PW91 predicts that LiSiY in P-62m, No. 189 (remark: doubtful: it includes the strain energy of another functional's geometry) has an E$_{form}$ of -0.6 eV atom⁻¹.